Ag2MgMnO4 in P2/c / DFT-r2SCAN / magnetic moment 0.0 μB per atom
SnC2O4 in C2/c / r²SCAN+rVV10 / magnetic moment 0.0 μB per atom
SnIn2ZnSb4 in I-42m / HSE06+D3 / magnetic moment 0.0 μB per atom
Nb2CdC in P63/mmc / DFT-r2SCAN / magnetic moment 0.0 μB per atom